Computed values

Crystal & Symmetry & Case & Theory & N(E) within ~0.4 eV of EF [states/eV per atom] \\
\hline
C5Ti8 & R-3m, #166 & at p = 8 GPa & PBEsol & 0.487 \\